Computed values

Task: estimate the DFT (PBEsol) result for W self-diffusion along the Σ3 (112)[1-10] symmetric tilt grain boundary in bcc W (remark: the same calculation in r2SCAN missed its lab check).
Answer: vacancy migration barrier along [1-10] (W vacancy) 1.60 eV, vacancy migration barrier along [11-1] (W vacancy) 1.37 eV, W SIA migration energy along [1-10] 1.32 eV and W SIA migration energy along [11-1] 0.00 eV